Calculations on ordered Sn0.25Si0.625Ge0.125 (P3m1, No. 156) with r2SCAN (remark: doubtful: the gap is so narrow that the bands may be crossed or inverted) yield a theoretical band gap of 0.05 eV.
With LDA (VWN), we obtain for a (001)-oriented film of Co (≈14 Å thick, Co → Ni substitution at the outermost Co sites) a theoretical band gap of 0.00 eV.